Computed values

Task: estimate the r2SCAN result for Y5ScPt3Pd3 [No. 44].
Answer: mass density 9.340 g/cm³, mean nearest-neighbour distance 2.920 Å, length of lattice vector a 4.876 Å, b-axis lattice constant 14.64 Å, length of lattice vector c 6.943 Å and mean distance between the platinum site and the 14 closest atoms 3.194 Å

Task: estimate the PBEsol result for cubic perovskite PbHfO3.
Answer: me* 0.26 m₀

Q: What does PET-OMAD-S (machine-learned potential) give for In3Ga2BAs6 [No. 156]?
A: The E_f is -0.03 eV/atom.

Q: What does GAM give for NbPt [No. 221] (remark: without LO-TO splitting)?
A: The top zone-centre optical mode is 117 cm-1.

Q: What does MS1 give for InGa2BP4 [No. 115]?
A: The V/N is 19.1 Å³ per atom.

Task: estimate the r2SCAN result for BaSb [No. 194].
Answer: E_f -1.17 eV/atom

Q: What does rMS-RPBEl give for AuPd2In2 [No. 107] (fixed AuCu2In2 cell)?
A: The average DOS within approximately ±0.2 eV of the Fermi level is 0.417 states/eV per atom.

Q: What does r2SCAN give for SrPtI6 [No. 166]?
A: The calculated direct band gap is 0.562 eV.

Q: What does r2SCAN+rVV10 give for Fe5Ge [No. 123]?
A: The V/N is 12.0 Å³ per atom.

Task: estimate the LAK result for HgInGa4S8 [No. 111].
Answer: average DOS within approximately ±0.4 eV of the Fermi level 0.180 states/eV per atom

Task: estimate the PET-OMat-S (machine-learned potential) result for Mn4SiC2As [No. 187] (remark: not the ground state).
Answer: E_f -0.12 eV/atom

Q: What does PBEsol give for Ag2CoGeSe4 [Pmn21] (spins up-down-up-down)?
A: The magnetic moment is 0.00 Bohr magnetons per atom.

Task: estimate the PBEsol+SOC result for Mg4CeNdSi4 [I4/mmm].
Answer: average DOS within approximately ±0.2 eV of the Fermi level 1.352 states/eV per atom, largest atomic spin magnetic moment 3.034 μ_B and largest single-atom μ_orb (magnitude) 2.083 μ_B

Q: What does r2SCAN give for Ti3Cu4 [I4/mmm] (-1.2% biaxial strain in the (001) plane)?
A: The magnetic moment is 0.07 Bohr magnetons per atom.

Q: What does WC give for InCuSb [No. 216]?
A: The average DOS within approximately ±0.2 eV of the Fermi level is 0.435 states/eV per atom.

Q: What does HSE06+D3(BJ) give for C5H10N2O5 [No. 15] (at p = 0.5 GPa) (remark: doubtful)?
A: The hole effective mass mh* harmonically averaged over directions is 8.431 m₀.